Crystal & System & Theory & Remark & Elastic stiffness constant C$_{44}$ [GPa] & Elastic stiffness constant C$_{55}$ [GPa] & Elastic stiffness constant C$_{66}$ [GPa] \\
\hline
ZrO$_2$ (polar orthorhombic, No. 29) doped with Nb on 12.5% of cation sites and N on 6.25% of anion sites & cell and ions relaxed to zero stress, single Zr$_{28}$Nb$_4$O$_{60}$N$_4$ SQS cell, single-domain state, 1 along the long axis, 3 along P measured from the fluorite phase & LDA & not checked against measurements & 85 & 93 & 129 \\
Lu,Ta-codoped polar orthorhombic HfO$_2$ (Pca2₁) with 6.25% Lu and 6.25% Ta on the cation sites & cell and ions relaxed to zero stress, single Hf$_{28}$Lu$_2$Ta$_2$O$_{64}$ SQS cell, single-domain state, 1 along the long axis, 3 along P measured from the fluorite phase & r²SCAN & not checked against measurements & 95 & 91 & 133 \\